DFT results

Compound  Space group  Case  Functional  Remark  Result
wurtzite zinc oxide  P63mc  substitutional Na on the Zn site neighboring substitutional Ga on the Zn site, q = 0, point group C1  PBEsol at r2SCAN's lattice  the defect has a further local mode, which wasn't calculated  interatomic distance d_Na–O from the defect Na, averaged over 4 adjacent O atoms 2.193 Å
migration of the complex of substitutional Si and a vacancy on Al sites along the Σ3 (112) symmetric tilt grain boundary about [1-10] in CsCl-structured RhAl  -  -  r²SCAN  not checked against measurements  segregation energy relative to the same defect in bulk RhAl (negative = favourable) 0.01 eV